With LDA, we obtain for Al1 In2 Sb3 (P3m1, no. 156) a θ$_{D}$ from elastic constants of 227.3 K.